DFT results

DD-PBE0 on HSE06 geometries predicts that In on Si's site in 4H-SiC (space group P63mc) (4H polytype, charge 0, spin 1/2, on the hexagonal site of Si, about C1 symmetry, nucleus: C with 4 Si at 1.88 to 1.89 Å, 6.39 Å from the atom with the most spin) has a carbon-13 contact hyperfine coupling of 6.76 MHz, a ¹³C anisotropic hyperfine parameter b (A∥ = a + 2b) of 8.81 MHz and a local spin population from Voronoi analysis of 0.077 electrons.